DFT results

r²SCAN+rVV10 gives the band of the antisymmetric C-H stretch of CH3 bonded to C (12 modes per cell) at the reacting site after the step O-H* + Hf(OiPr)4 → O-Hf(OiPr)3* + iPrOH on (101)-oriented alpha-cristobalite SiO2 with 4.9 Q3 Si-OH surface sites per nm² (1.6 nm² cell) (remark: not checked against measurements; the product may have lower forms) an infrared intensity (per cell, field normal to the surface) of 71 km/mol.
HSE06 ΔSCF on r²SCAN+rVV10 geometries predicts that a surface Hf atom (bonded to 6 O, and to N of the adsorbate; 1.4 Å below the adsorbate-free surface's top heavy atom) beside intact adsorbed Ta(NMe2)5 on a-HfO2 functionalized with OH at 6.7 groups/nm² (coverage 0.84 per nm²) (remark: its lab check passed, but had no case like this; one small patch, and a learned potential made the glass; a bond of the surface opens; less sure for a transition metal in a compound) has a core-level Hf 4f7/2 binding-energy shift (relative to the substrate's own line) of 0.61 eV.